First-principles data

Within r2SCAN+rVV10 with HSE06 band edges, InGaP2(100) [zincblende (110)]/Li2CN2(101) is found to have a band offset VBM(InGaP2) − VBM(Li2CN2) of 1.20 eV and a band offset CBM(InGaP2) − CBM(Li2CN2) of -1.94 eV.

Within r2SCAN+rVV10 with HSE06 band edges, Bi2Se3(0001)/GaSb(111)A is found to have a band offset VBM(Bi2Se3) − VBM(GaSb) of -0.42 eV.

MgSb2O6(100)/ErNiSb(110) was studied in r2SCAN+rVV10 with HSE06 band edges (remark: 4f levels left out), where its band offset VBM(MgSb2O6) − VBM(ErNiSb) equals -3.03 eV and its band offset CBM(MgSb2O6) − CBM(ErNiSb) equals -0.15 eV.

SrGd2O4(100)/HfSiO4(100) was studied in r2SCAN+rVV10 with HSE06 band edges (remark: 4f levels left out), where its band offset VBM(SrGd2O4) − VBM(HfSiO4) equals 1.32 eV and its band offset CBM(SrGd2O4) − CBM(HfSiO4) equals -0.88 eV.

Within HSE06, InGaP2(112) [zincblende (110)]/AlInAs2(112) [zincblende (110)], lattice match 2 (remark: not checked against measurements) is found to have a band offset VBM(InGaP2) − VBM(AlInAs2) of -0.25 eV and a band offset CBM(InGaP2) − CBM(AlInAs2) of 0.13 eV.

Within r2SCAN+rVV10 with HSE06 band edges, CuInSe2(110)/Ga2AsP(112) [zincblende (110)], lattice match 2 (remark: not checked against measurements) is found to have a band offset VBM(CuInSe2) − VBM(Ga2AsP) of -0.10 eV and a band offset CBM(CuInSe2) − CBM(Ga2AsP) of -1.12 eV.

Fm-3m NdN(100) on Pnma Cs2S(100) was studied in r2SCAN+rVV10 with HSE06 band edges (remark: 4f levels left out), where its band offset VBM(NdN) − VBM(Cs2S) equals 0.92 eV and its band offset CBM(NdN) − CBM(Cs2S) equals -1.80 eV.

TbNiSb(110)/YPtSb(110) was studied in r2SCAN+rVV10 with HSE06 band edges (remark: 4f levels left out), where its band offset VBM(TbNiSb) − VBM(YPtSb) equals -0.60 eV and its band offset CBM(TbNiSb) − CBM(YPtSb) equals -0.80 eV.

Cu2O(111)/Ba5Nb4O15(0001) was studied in r2SCAN+rVV10 with HSE06 band edges, where its band offset VBM(Cu2O) − VBM(Ba5Nb4O15) equals 2.59 eV and its band offset CBM(Cu2O) − CBM(Ba5Nb4O15) equals 0.44 eV.

LuVO4(100)/Ag3PS4(100) was studied in r2SCAN+rVV10 with HSE06 band edges, where its band offset VBM(LuVO4) − VBM(Ag3PS4) equals -2.44 eV and its band offset CBM(LuVO4) − CBM(Ag3PS4) equals -0.31 eV.

Cu3VS4(100)/Rb2PtS2(001) was studied in r2SCAN+rVV10 with HSE06 band edges, where its band offset VBM(Cu3VS4) − VBM(Rb2PtS2) equals -0.85 eV and its band offset CBM(Cu3VS4) − CBM(Rb2PtS2) equals -1.26 eV.

Within HSE06, InGaP2(112) [zincblende (110)]/Ge(110), lattice match 2 (remark: not checked against measurements) is found to have a band offset VBM(InGaP2) − VBM(Ge) of -0.89 eV and a band offset CBM(InGaP2) − CBM(Ge) of 0.20 eV.

Within r2SCAN+rVV10 with HSE06 band edges, F-43m BN(110) on R-3 ZnPtF6(01-12) is found to have a band offset VBM(BN) − VBM(ZnPtF6) of 1.29 eV and a band offset CBM(BN) − CBM(ZnPtF6) of 2.81 eV.

P4/nmm PrOCl(001) on F-43m VFeSb(100) was studied in r2SCAN+rVV10 with HSE06 band edges (remark: 4f levels left out), where its band offset VBM(PrOCl) − VBM(VFeSb) equals -3.54 eV and its band offset CBM(PrOCl) − CBM(VFeSb) equals 0.91 eV.

Within r2SCAN+rVV10 with HSE06 band edges, HoAuSn(110)/BeO2H2(001) (remark: 4f levels left out) is found to have a band offset VBM(HoAuSn) − VBM(BeO2H2) of 5.68 eV and a band offset CBM(HoAuSn) − CBM(BeO2H2) of -1.88 eV.

Ba3W2O9(11-23)/Sc2Si2O7(110) was studied in r2SCAN+rVV10 with HSE06 band edges, where its band offset VBM(Ba3W2O9) − VBM(Sc2Si2O7) equals 0.55 eV and its band offset CBM(Ba3W2O9) − CBM(Sc2Si2O7) equals -0.92 eV.